{"compound": "a-Lu0.6Ta0.4O1.9/monolayer WSe2 stack", "method": "r2SCAN with hybrid band edges", "remark": "a learned potential made the glass; this method failed its lab check", "electron injection barrier [eV]": 1.62, "hole injection barrier [eV]": 2.561}
{"compound": "Si(110) contacted by Sc5Si3, with Ga segregated at the interface", "method": "r2SCAN with HSE06 band edges", "remark": "this method failed its lab check", "E_c − E_F at the interface [eV]": 0.27, "E_F − E_v at the interface [eV]": 0.85}
{"compound": "SmRh(110) [Pm-3m] deposited on Sc4C3(110) [I-43d]", "method": "r2SCAN+rVV10 with HSE06 band edges", "remark": "this method failed a lab check: a barrier's change between two metals on one substrate; 4f levels left out", "E_c − E_F at the interface [eV]": 1.11, "E_F − E_v at the interface [eV]": -0.14}
{"compound": "Cu3Au(111)/Ti-ended PbTiO3(100) (tetragonal perovskite type) interface", "method": "r2SCAN+rVV10 with HSE06 band edges", "E_c − E_F at the interface [eV]": 0.95}
{"compound": "In(101)/Nb2O5(100) (B-type pentoxide type) interface", "method": "r2SCAN+rVV10 with HSE06 band edges", "E_c − E_F at the interface [eV]": 0.33}
{"compound": "P4/mmm Sr2Nb5O9(001) on Pnma LaYO3(100)", "method": "r2SCAN+rVV10 with HSE06 band edges", "remark": "this method failed a lab check: a barrier's change between two metals on one substrate", "E_c − E_F at the interface [eV]": 2.22, "E_F − E_v at the interface [eV]": 4.14}
{"compound": "GaP(100) contacted by TiCu2Al", "method": "r2SCAN with HSE06 band edges", "remark": "this method failed its lab check", "E_c − E_F at the interface [eV]": 0.92, "E_F − E_v at the interface [eV]": 1.32}
{"compound": "Ga2AsSb(001) contacted by Ti2Pd3", "method": "r2SCAN with HSE06 band edges", "remark": "this method failed its lab check", "E_c − E_F at the interface [eV]": 0.18, "E_F − E_v at the interface [eV]": 0.24}
{"compound": "monolayer α-In2Se3 (octahedral In down) supported on CuZn(110)", "method": "r2SCAN+rVV10 with HSE06 band edges", "remark": "the sheet didn't stay whole; this method failed a lab check: a barrier's change between two contacts, against spectra", "E_c − E_F at the interface [eV]": -0.363, "E_F − E_v at the interface [eV]": 1.90}
{"compound": "Cu(001)/BN(0001) (layered boron nitride structure) interface", "method": "r2SCAN+rVV10 with HSE06 band edges", "E_c − E_F at the interface [eV]": 3.00}
{"compound": "Si(111) contacted by Zr3Si2, with Be segregated at the interface", "method": "r2SCAN with HSE06 band edges", "remark": "this method failed its lab check", "E_c − E_F at the interface [eV]": 0.25, "E_F − E_v at the interface [eV]": 0.87}
{"compound": "In on In2AsP(001)", "method": "r2SCAN with HSE06 band edges", "remark": "this method failed a lab check: a barrier's change between two contacts on one III–V crystal; this method failed a lab check: a barrier's change between two nitrides or other such compounds on Si or Ge", "E_c − E_F at the interface [eV]": 0.09, "E_F − E_v at the interface [eV]": 0.66}
{"compound": "Sc in place of Ni at the interface of NiSi2(001) on Si(001)", "system": "1.69×10¹⁴ per cm²", "method": "r²SCAN", "remark": "another sort of site lies lower; the Fermi level reaches a band edge; a lone dopant may differ; an idealized interface; this method failed its lab check", "electron Schottky barrier height [eV]": 0.00, "p-type SBH [eV]": 0.78}
{"compound": "HfSi2 on diamond(110)", "method": "r2SCAN with HSE06 band edges", "remark": "this method failed its lab check", "E_c − E_F at the interface [eV]": 4.50, "E_F − E_v at the interface [eV]": 0.80}
{"compound": "AlAs(110) contacted by Sc", "method": "r2SCAN with HSE06 band edges", "remark": "this method failed a lab check: a barrier's change between two contacts on one III–V crystal; this method failed a lab check: a barrier's change between two nitrides or other such compounds on Si or Ge", "E_c − E_F at the interface [eV]": 0.55, "E_F − E_v at the interface [eV]": 1.44}
{"compound": "ScB12 on InAlAs2(110)", "method": "r2SCAN with HSE06 band edges", "remark": "this method failed its lab check", "E_c − E_F at the interface [eV]": 0.16, "E_F − E_v at the interface [eV]": 1.20}
{"compound": "a-SrZrO3/GaN stack", "method": "r2SCAN with hybrid band edges", "remark": "a learned potential made the glass; this method failed a lab check: barrier for electrons", "electron injection barrier [eV]": 1.607}
{"compound": "a-Y0.7Al0.3O1.29N0.14/4H-SiC stack", "method": "r2SCAN with hybrid band edges", "remark": "a learned potential made the glass; this method failed a lab check: barrier for electrons", "electron injection barrier [eV]": 0.414}
{"compound": "TiSi(001) [Pnma] deposited on RbN3(100) [I4/mcm]", "method": "r2SCAN+rVV10 with HSE06 band edges", "remark": "this method failed a lab check: a barrier's change between two metals on one substrate", "E_c − E_F at the interface [eV]": 2.11, "E_F − E_v at the interface [eV]": 3.45}
{"compound": "Bi(0001)/CaWO4(001) (scheelite type) interface", "method": "r2SCAN+rVV10 with HSE06 band edges", "E_c − E_F at the interface [eV]": 1.34}
{"compound": "YNi2(100) [Fd-3m] deposited on InNbO4(010) [P2/c]", "method": "r2SCAN+rVV10 with HSE06 band edges", "remark": "this method failed a lab check: a barrier's change between two metals on one substrate", "E_c − E_F at the interface [eV]": 1.05, "E_F − E_v at the interface [eV]": 3.82}
{"compound": "AlP(001) contacted by Ti3Ir", "method": "r2SCAN with HSE06 band edges", "remark": "this method failed its lab check", "E_c − E_F at the interface [eV]": 0.24, "E_F − E_v at the interface [eV]": 2.02}
{"compound": "PdCoO2(01-12) [R-3m] deposited on InGaN2(100) [Pmc21] [wurtzite (11-20)]", "method": "r2SCAN+rVV10 with HSE06 band edges", "remark": "this method failed a lab check: a barrier's change between two metals on one substrate", "E_c − E_F at the interface [eV]": -0.11, "E_F − E_v at the interface [eV]": 1.70}
{"compound": "TiSe2(0001) [P-3m1] deposited on GaPO4(0001) [P3121]", "method": "r2SCAN+rVV10 with HSE06 band edges", "remark": "this method failed a lab check: a barrier's change between two metals on one substrate", "E_c − E_F at the interface [eV]": 4.40, "E_F − E_v at the interface [eV]": 2.32}
{"compound": "TaIr3 on SiGe(001)", "method": "r2SCAN with HSE06 band edges", "remark": "this method failed its lab check", "E_c − E_F at the interface [eV]": 0.72, "E_F − E_v at the interface [eV]": 0.31}
{"compound": "BeTe(001) contacted by ScGa", "method": "r2SCAN with HSE06 band edges", "remark": "this method failed its lab check", "E_c − E_F at the interface [eV]": 0.91, "E_F − E_v at the interface [eV]": 1.50}
{"compound": "Mo2C on AlGaAs2(001)", "method": "r2SCAN with HSE06 band edges", "remark": "this method failed a lab check: a barrier's change between two contacts on one III–V crystal; this method failed a lab check: a barrier's change between two nitrides or other such compounds on Si or Ge", "E_c − E_F at the interface [eV]": 0.88, "E_F − E_v at the interface [eV]": 0.86}
{"compound": "GaN(000-1) contacted by TiNi2Ga", "method": "r2SCAN with HSE06 band edges", "remark": "this method failed its lab check", "E_c − E_F at the interface [eV]": 1.13, "E_F − E_v at the interface [eV]": 2.02}
{"compound": "4H-SiC(0001) contacted by Ti2N", "method": "r2SCAN with HSE06 band edges", "remark": "this method failed its lab check", "E_c − E_F at the interface [eV]": 1.26, "E_F − E_v at the interface [eV]": 1.88}
{"compound": "c-BN(001) contacted by LaIr5", "method": "r2SCAN with HSE06 band edges", "remark": "this method failed its lab check", "E_c − E_F at the interface [eV]": 3.88, "E_F − E_v at the interface [eV]": 1.90}
{"compound": "ErMg(110) [Pm-3m] deposited on La2O3(110) [Ia-3]", "method": "r2SCAN+rVV10 with HSE06 band edges", "remark": "this method failed a lab check: a barrier's change between two metals on one substrate; 4f levels left out", "E_c − E_F at the interface [eV]": 0.82, "E_F − E_v at the interface [eV]": 4.09}
{"compound": "MoTe2(001) [P21/m] deposited on GdVO4(100) [I41/amd]", "method": "r2SCAN+rVV10 with HSE06 band edges", "remark": "this method failed a lab check: a barrier's change between two metals on one substrate; 4f levels left out", "E_c − E_F at the interface [eV]": 0.90, "E_F − E_v at the interface [eV]": 3.56}